{"compound": "rhombohedral TaBS", "space_group": "R-3m", "method": "DFT-r2SCAN", "remark": "doubtful: it includes the strain energy of another functional's geometry", "formation energy per atom [eV/atom]": -1.0}
{"compound": "trigonal B3Al3P2Sb4", "space_group": "P3m1", "method": "DFT-r2SCAN", "formation energy per atom [eV/atom]": 0.2}